{"formula": "SrAuP", "sg": "P2_13", "case": "(0 0 1) face, film thickness 13.1 Å", "xc": "PBEsol", "surface energy σ [J m-2]": 0.81}
{"formula": "Rh3Zn2Sb", "sg": "P-3m1", "case": "(11-20) face, film thickness 8.7 Å", "xc": "PET-OMAD-S (machine-learned potential)", "surface energy σ [J m-2]": 1.25}
{"formula": "YNb2O6", "sg": "C2/m", "case": "(0 1 0) face, film thickness 7.6 Å", "xc": "PBEsol", "surface energy σ [J m-2]": 0.83}
{"formula": "HfCrP", "sg": "P-62m", "case": "(10-10) face, film thickness 17.0 Å", "xc": "r2SCAN", "remark": "doubtful: it includes the strain energy of another functional's geometry", "surface energy σ [J m-2]": 2.10}
{"formula": "La2RhPtP2", "sg": "P-6m2", "case": "(11-20) face, film thickness 6.2 Å", "xc": "GAM", "remark": "doubtful: it includes the strain energy of another functional's geometry", "surface energy σ [J m-2]": 0.98}
{"formula": "Pb4SnS5", "sg": "R-3m", "case": "(11-20) surface, 8.3 Å film", "xc": "r2SCAN", "remark": "doubtful: it includes the strain energy of another functional's geometry", "surface energy σ [J m-2]": 0.22}
{"formula": "Ni2Ga2Al", "sg": "P-3m1", "case": "(11-20) face, film thickness 6.0 Å", "xc": "PBEsol", "surface energy σ [J m-2]": 1.63}
{"formula": "Pt5Sn", "sg": "C2/m", "case": "(1 0 0) face, film thickness 16.7 Å", "xc": "optPBE-vdW", "remark": "doubtful: it includes the strain energy of another functional's geometry", "surface energy σ [J m-2]": 1.79}
{"formula": "Fe2Pd5", "sg": "C2/c", "case": "(0 0 1) face, film thickness 3.5 Å", "xc": "r2SCAN", "remark": "doubtful: it includes the strain energy of another functional's geometry", "surface energy σ [J m-2]": 1.80}
{"formula": "PtNi3Al6", "sg": "P3m1", "case": "(11-20) surface, 6.1 Å film", "xc": "r2SCAN", "surface energy σ [J m-2]": 1.77}
{"formula": "Zr2CuZn6", "sg": "P-3m1", "case": "(0001) face, film thickness 11.0 Å", "xc": "HSEsol+SOC", "remark": "doubtful: it includes the strain energy of another functional's geometry", "surface energy σ [J m-2]": 1.39}
{"formula": "Ti2TaMn", "sg": "P4/mmm", "case": "(110) surface, 16.8 Å film", "xc": "HISS", "remark": "doubtful: it includes the strain energy of another functional's geometry", "surface energy σ [J m-2]": 2.72}
{"formula": "TiNi2Cu", "sg": "P4/mmm", "case": "(1 1 0) face, film thickness 8.6 Å", "xc": "EAM (force field)", "surface energy σ [J m-2]": 1.59}
{"formula": "Pd5Ni7", "sg": "C2/m", "case": "(1 0 0) face, film thickness 11.7 Å", "xc": "MACE-MPA-0 (machine-learned potential)", "surface energy σ [J m-2]": 1.80}
{"formula": "vanadium dioxide(R)", "case": "(1 1 0) face, film thickness 6.4 Å", "xc": "PBEsol+SOC", "remark": "doubtful: it includes the strain energy of another functional's geometry", "surface energy σ [J m-2]": 0.38}
{"formula": "AuGaTe3", "sg": "P-1", "case": "(010) surface, 12.8 Å film", "xc": "PBEsol", "surface energy σ [J m-2]": 0.25}
{"formula": "Ta3Nb8", "sg": "C2/m", "case": "(0 0 1) face, film thickness 6.2 Å", "xc": "HSE12", "remark": "doubtful: it includes the strain energy of another functional's geometry", "surface energy σ [J m-2]": 2.82}
{"formula": "Hf2ZnC", "sg": "R-3m", "case": "(11-20) face, film thickness 4.9 Å", "xc": "r2SCAN+D3(BJ)", "surface energy σ [J m-2]": 2.72}
{"formula": "lithium orthoniobate", "sg": "I4/mmm", "case": "(1 0 0) face, film thickness 10.2 Å", "xc": "PBEsol", "surface energy σ [J m-2]": 0.60}
{"formula": "Mo2Ru5", "sg": "R-3m", "case": "(11-20) face, film thickness 5.4 Å", "xc": "PBEsol", "surface energy σ [J m-2]": 3.02}
{"formula": "Pb5S2SeTe2", "sg": "Imm2", "case": "(0 1 0) face, film thickness 12.4 Å", "xc": "PBEsol", "surface energy σ [J m-2]": 0.17}
{"formula": "CaRuNiSi2", "sg": "I-4m2", "case": "(1 0 0) face, film thickness 7.9 Å", "xc": "r2SCAN", "surface energy σ [J m-2]": 1.81}
{"formula": "BaSr8Ca4", "sg": "I4/m", "case": "(1 0 0) face, film thickness 14.8 Å", "xc": "SevenNet-l3i5 (machine-learned potential)", "surface energy σ [J m-2]": 0.18}
{"formula": "Y2ZnSn", "sg": "P2_1/m", "case": "(0 1 0) face, film thickness 6.3 Å", "xc": "HSE06", "remark": "doubtful: it includes the strain energy of another functional's geometry", "surface energy σ [J m-2]": 1.12}